Task: estimate the Boltzmann equation in PBEsol result for CuZnVO4 (#146) (temperature: 300).
Answer: mean lattice thermal conductivity at 300 K by the Boltzmann equation in PBEsol 0.79 W/(m K), lattice thermal conductivity in its worst direction at 300 K by the Boltzmann equation in PBEsol 0.68 W/(m K), ratio of the best direction's lattice thermal conductivity to the worst's at 300 K by the Boltzmann equation in PBEsol 1.49, mean width of the phonons, as a share of their frequency, at 300 K by the Boltzmann equation in PBEsol 6.95 % and share of the lattice thermal conductivity that is tunnelling between modes at 300 K by the Boltzmann equation in PBEsol 54.61 %

Task: estimate the r2SCAN meta-GGA result for a (100) slab of MnNi7 (#225).
Answer: surface energy 2.48 J/m2